Calculated properties

Compound  Case  Theory  Remark  Result
the reaction Al(CH3CH(CH2)CH3)3Cl* + Ti(N(CH3)2)2Cl* → Ti(CH3CH(CH2)CH3)(N(CH3)2)2Cl* + Al(CH3CH(CH2)CH3)2Cl* on Al-terminated Al3Ti(110)  -  optB88-vdW//rev-vdW-DF2  this method puts whole depositions too far uphill  reaction energy (each species adsorbed separately) 0.24 eV
clean Ru(0001)  reaction Ru(tmm)(CO)3 → Ru(tmm)(CO)3* (between the inhibitors; Ru(tmm)(CO)3 = tricarbonyl(trimethylenemethane)ruthenium) at a full inhibitor layer of butylamine (bound by BuNH2 → C4H10N* + ½ H2; 2.5 per nm²), lateral cell area: 1.57 nm²  r2SCAN+rVV10  not checked against measurements; the inhibitors move aside, over an unknown barrier  reaction energy (from the separated reactants to the adsorbed products) -3.17 eV
α-cristobalite SiO₂(101) slab with 4.9 single Si–OH groups per square nanometer of surface  reaction O-SiH2(NEt2)* + H → O-SiH2(NEtCHMe)* + H2 (hydrogen abstraction by a radical; following O-H* + SiH2(NEt2)2 → O-SiH2(NEt2)* + HNEt2; the grafted Si is bonded to one O of the surface), periodic cell with a 1.63 nm² cross section  RPBE//r2SCAN+rVV10  not checked against measurements  reaction energy (from the separated reactants to the separated products) -0.57 eV; reaction energy (from the separated reactants to the adsorbed products, before desorption) -0.57 eV; desorption energy of the gaseous product 0.01 eV
CH₃CH₂CH(a) → CH₃CH₂C(a) + H(a) on the Co(0001) facet  -  r2SCAN+rVV10//rev-vdW-DF2  not checked against measurements  reaction energy (each species adsorbed separately) -0.49 eV
*BHOCH(CH₂N(CH₃)₂)(CH₃) → *BOCH(CH₂N(CH₃)₂)(CH₃) + *H over Ni(111)  -  r2SCAN+rVV10//rev-vdW-DF2  not checked against measurements  reaction energy (each species adsorbed separately) -0.34 eV
reaction Ni(CH2CHCH2)(Cp)* → Ni(cyclo[CCHCHCHCH])(CH2CHCH2)* + H* on Al/Ni-terminated NiAl(110) precovered with 12.8 Al per nm²  simulation cell of 0.94 nm² in the surface plane  rev-vdW-DF2  this method puts whole depositions too far uphill; the surface itself rearranges; an adsorbed state may be short-lived  reaction energy (each species adsorbed separately) -1.17 eV
SiH₂I* → SiHI* + H* on the Mo/Si-terminated (110) surface of tetragonal MoSi₂  -  optB88-vdW//rev-vdW-DF2  not checked against measurements  reaction energy (each species adsorbed separately) 0.21 eV
reaction CpH* → (Cp)* + H* on Rh(111) precovered with 7.9 CO per nm²  simulation cell of 1.01 nm² in the surface plane  r2SCAN+rVV10//rev-vdW-DF2  not checked against measurements; the slab's lower magnetic state isn't used  reaction energy (each species adsorbed separately) -0.58 eV
β-Si₃N₄(0001) surface terminated with 6.0 Si-H and 6.0 NH groups per nm²  reaction Si-H* + SiMe3(NMe2) → Si-NMe2* + SiHMe3 (SiMe3(NMe2) = (dimethylamino)trimethylsilane), lateral cell area: 1.50 nm²  ωB97M-V//r2SCAN+rVV10  not checked against measurements  reaction energy (from the separated reactants to the adsorbed products) -0.74 eV; reaction energy (from the separated reactants to the separated products) -0.24 eV; desorption energy of the gaseous product 0.50 eV
cyclo[C(O)CH₂CHCHCHCH₂CH₂CH]_ad + O_ad → cyclo[C(O)CH₂CHCHCHCHCH₂CH]_ad + OH_ad on the (111) surface of Cu  -  optB88-vdW//rev-vdW-DF2  not checked against measurements  reaction energy (each species adsorbed separately) -0.28 eV
elementary step *Al(acac) → *Al + *acac over Mo(321)  acac: acetylacetonate  rev-vdW-DF2  this method puts whole depositions too far uphill  reaction energy (each species adsorbed separately) -0.15 eV
amorphous HfO₂ with no terminating surface groups  reaction [C2H6N]* + MoCl5 → Cl* + [C2H6N]MoCl4* at a full inhibitor layer of (dimethylamino)trimethylsilane (bound by SiMe3(NMe2) → SiC3H9* + C2H6N*; 0.8 per nm²), lateral cell area: 1.19 nm²  optB88-vdW//r2SCAN+rVV10  not checked against measurements; one patch of a glass that a learned potential made  reaction energy (from the separated reactants to the adsorbed products) -3.21 eV; reaction energy (from the separated reactants to the separated products) -1.05 eV
elementary step CH₃CO* → CH₃C* + O* at the Co/Si-terminated (110) surface of CoSi₂  -  rev-vdW-DF2  not checked against measurements  reaction energy (each species adsorbed separately) -1.15 eV
the reaction CH3OH* + F* → CH3O* + HF* on W(110)  -  rev-vdW-DF2  not checked against measurements  reaction energy (each species adsorbed separately) 0.14 eV
Al–amidinate bond cleavage on Al/Co-terminated CoAl(110) (Al(iPr-amd)I2* → AlI₂* + iPr-amd*)  iPr-amd: N,N'-diisopropylacetamidinate  RPBE//rev-vdW-DF2  this method puts whole depositions too far uphill; an adsorbate has partly split; a bond is so stretched that an adsorbate may be little more than its pieces  reaction energy (each species adsorbed separately) 1.54 eV
the reaction C2H2* → 2 CH* on Ir(111) precovered with 15.5 Zn per nm²  1.03 nm² cell  RPBE//rev-vdW-DF2  not checked against measurements  reaction energy (each species adsorbed separately) 1.88 eV
dissociation of adsorbed Mo(NH₂)F₂ into adsorbed Mo(NH)F₂ and H on Mo/N-terminated β-Mo₂N(001)  -  optB88-vdW//rev-vdW-DF2  this method puts whole depositions too far uphill  reaction energy (each species adsorbed separately) -0.06 eV
otherwise H-covered 4H-SiC(000-1) with bilayer steps  reaction CH3* + H* → CH2* + H2(g) (elimination from an adsorbed fragment; the group's H leaves with the other site's H, and its C atom bonds to that site) at two neighbouring atoms of a step's edge (Si-CH3 and Si-H), 2.62 nm² cell  r2SCAN+rVV10  not checked against measurements  reaction energy (to the separated products) 2.76 eV; reaction energy (to the adsorbed products, before desorption) 2.71 eV; desorption energy of the gaseous product 0.05 eV
elementary step CH₃CHCH₂* → CH₃CHCH* + H* on the Ru/Si-terminated (110) surface of RuSi in the CsCl structure type  -  optB88-vdW//rev-vdW-DF2  not checked against measurements  reaction energy (each species adsorbed separately) 0.32 eV
organosilicate glass (SiCOH) with one methyl group to each Si (modelled as Si22C22O33H66)  reaction Si-CH3 + HF → Si-F + CH4 of one molecule with one Si-CH3 bond, at one 1.85 Å bond picked for a low transition state, with the attacked Si bonded to 2 O and 2 C, and the leaving C to 3 H and 1 Si at angles of 111°, 111° and 113° to the bond  r2SCAN on r2SCAN+rVV10 geometries  the same calculation in r2SCAN+rVV10 missed its lab check on reaction energies; the glass is a bond-switching model  reaction energy (from the free gas and the empty glass, with the by-product removed to the gas, negative if favourable) -1.76 eV
the reaction Ta(N(CH3)2)N* → Ta(N(CH3)2)* + N* on N-terminated ε-TaN(10-11)  -  r2SCAN+rVV10//rev-vdW-DF2  this method puts whole depositions too far uphill  reaction energy (each species adsorbed separately) 1.15 eV
H-covered Si(001)-2×1  reaction SiH2(g) + H* → SiH3* (insertion in a surface bond) at a surface Ge atom next to Ge, 2.36 nm² cell  ωB97M-V//r2SCAN+rVV10 with a CCSD(T) cluster correction  not checked against measurements; a structure isn't fully relaxed  reaction energy (from the separated reactants to the product) -2.88 eV
a-Ta₂O₅ (4.7 OH/nm²)  reaction O-H* + MoO2Cl2 → O-MoOCl2(OH)* at a full inhibitor layer of butylphosphonic acid (bound by BuPO3H2 + OH* → PC4H10O3* + H2O; 4.7 per nm²), less one molecule per cell,, lateral cell area: 1.27 nm²  ωB97M-V//r2SCAN+rVV10  not checked against measurements; a surface atom is drawn up, over an unknown barrier; one patch of a glass that a learned potential made; the reference layer relaxed to a lower form; the slab has a lower form  reaction energy (from the separated reactants to the adsorbed products) 0.12 eV
reaction Ti(N(CH3)2)3(NH2)(Cp)* + H* → Ti(N(CH3)2)2(NH2)(Cp)* + HN(CH3)2* on N/Ti-terminated TiN(100)  -  rev-vdW-DF2  this method puts whole depositions too far uphill  reaction energy (each species adsorbed separately) -1.88 eV
CH₂NH* → CH₂N* + H* on Si-terminated TiSi(210) (b < c < a)  -  r2SCAN+rVV10//rev-vdW-DF2  not checked against measurements  reaction energy (each species adsorbed separately) -0.33 eV
elementary step AlHF* → AlH* + F* at the Al/Rh-terminated (110) surface of RhAl  -  rev-vdW-DF2  this method puts whole depositions too far uphill; a bond is so stretched that an adsorbate may be little more than its pieces  reaction energy (each species adsorbed separately) 1.30 eV
H/Ge(110) surface, H-covered everywhere but the reaction site  reaction Cl* + H* → HCl(g) (recombinative desorption) at two bonded surface atoms (Ge-Cl and Ge-H), 1.36 nm² slab cell  HSE06-D3(BJ)//r2SCAN+rVV10 with a ωB97M-V cluster correction  not checked against measurements  reaction energy (to the separated products) 2.19 eV; reaction energy (to the adsorbed products, before desorption) 1.87 eV; desorption energy of the gaseous product 0.32 eV
NiCl2(10-14)  ligand transfer Cl* + Al(CH3)3 → CH3* + AlCl(CH3)2, which hands CH3 to a top Ni atom (originally bonded to 5 Cl), 1.44 nm² cell  RPBE//r2SCAN+rVV10  not checked against measurements; its electronic state is in doubt; the product has a lower form  reaction energy (from the separated reactants to the separated products) 0.07 eV
a-InGaZnO₄ with 6.9 OH/nm²  etch step *In + *OH + HF(g) + NH3(g) → *In-F + H2O(g) + NH3(g) (HF turning OH into H2O, with NH3 as the proton's relay, with its F going to In), lateral cell area of 1.16 nm²  HSE06-D3(BJ)//r2SCAN+rVV10  not checked against measurements; one patch of a glass that a learned potential made; other bonds change too; the surface is metastable, as it has a lower form  reaction energy (from the separated reactants to the separated products) -0.26 eV
H-covered Si(001)-(2×1) with rebonded SB step edges, apart from the reacting sites  reaction Cl* + H* → HCl(g) (recombinative desorption) at the two atoms of the upper terrace's last dimer (Si-Cl and Si-H), 4.73 nm² slab cell  HSE06-D3(BJ)//r2SCAN+rVV10  not checked against measurements; a bare dimer is flat rather than buckled in some state  reaction energy (to the separated products) 2.90 eV; reaction energy (to the adsorbed products, before desorption) 2.60 eV; desorption energy of the gaseous product 0.30 eV
reaction AlH(N(CH3)2)2* → Al(N(CH3)2)2* + H* on Al-terminated θ-CuAl2(001)  -  RPBE//rev-vdW-DF2  this method puts whole depositions too far uphill  reaction energy (each species adsorbed separately) 0.23 eV
H-free a-SiO_xC_y with 9 at.% C (cell composition Si₄₂C₁₀O₆₄)  reaction Si-C + HF → Si-F + H-C of one molecule with one Si-C bond, at one 1.98 Å bond picked for a low product, with the attacked Si bonded to 3 O and 1 C, and the leaving C to 4 Si at angles of 108°, 108° and 120° to the bond  PBE0-D3(BJ) on r2SCAN+rVV10 geometries  the same calculation in r2SCAN+rVV10 missed its lab check on reaction energies; the glass is a bond-switching model  reaction energy (from the free gas and the empty glass, negative if favourable) -2.43 eV